First-principles data

Crystal; Symmetry; System; Theory; Surface energy σ [J m-2]
tetragonal Ni3Ta2; P4/nmm, No. 129; (1 1 0) slab, 6.6 Å film; DFT-PBEsol; 2.47